gaseous CrF2
functional: PBE0-D3(BJ)
r(Cr-F) between the central atom and the ligand: 1.765 Å
IAO partial charge of the central Cr atom: 1.25 e
Bader charge of the central Cr atom: 1.42 e

gaseous CrF⁻, quintet, anion of: chromium monofluoride
functional: ωB97X-D3(BJ)
Cr–F distance: 1.853 Å